WNb6Ta5 [Immm] was studied in r²SCAN, where its DOS at the Fermi level (SOC included) equals 1.23 per eV per atom and its cohesive energy E_c including the spin-orbit interaction equals 6.94 eV per atom.

Al2Cu2PtIrZr2 [P-4m2] was studied in r²SCAN, where its DOS at the Fermi level (SOC included) equals 0.55 per eV per atom and its cohesive energy E_c including the spin-orbit interaction equals 5.45 eV per atom.

Within r²SCAN, Ir3La2Si5 [Ibam] is found to have a DOS at the Fermi level (SOC included) of 0.34 per eV per atom and a cohesive energy E_c including the spin-orbit interaction of 6.02 eV per atom.

Within r2SCAN+rVV10, PdNiTe6 [R-3] is found to have a DOS at the Fermi level (SOC included) of 0.40 per eV per atom.